First-principles data

Formula  Space group  Method  Result
TiTa3Ga2C2  P3m1  DFT (r2SCAN)  Fermi-level density of states g(E_F) in the presence of SOC 0.37 per eV per atom
Tl3U3TiS8  R-3m  r²SCAN+rVV10  Fermi-level density of states g(E_F) in the presence of SOC 0.35 per eV per atom
TiPd4Au  Cmme  DFT (r2SCAN)  Fermi-level density of states g(E_F) in the presence of SOC 0.64 per eV per atom
Hf2Pt3Cu  P4mm  DFT (r2SCAN)  Fermi-level density of states g(E_F) in the presence of SOC 0.29 per eV per atom; spin-orbit-corrected cohesive energy E_coh 6.21 eV/atom